At the PBEsol level, P diffusion in fcc Cu along the Σ3 (111) symmetric tilt grain boundary with tilt axis [1-10] (remark: the same calculation in r2SCAN missed its lab check) shows an energy of the substitutional P above the most stable state of P there of 0.00 eV, an energy of the pair of substitutional P and a vacancy on Cu sites above the most stable state of P there of 1.01 eV and an energy of the P interstitial or interstitialcy above the most stable state of P there of 2.36 eV.
At the r2SCAN level, P diffusing along a symmetric Σ5 (310)[001] tilt boundary in BCC molybdenum (remark: this method missed its lab check) shows an energy of the substitutional P above the most stable state of P there of 0.35 eV and an energy of the P interstitial or interstitialcy above the most stable state of P there of 0.00 eV.
According to RPBE, diffusion of phosphorus in bulk iridium (remark: the same calculation in r2SCAN missed its lab check) has an energy of the substitutional P above the most stable state of P there of 0.00 eV and an energy of the pair of substitutional P and a vacancy on Ir sites above the most stable state of P there of 0.66 eV.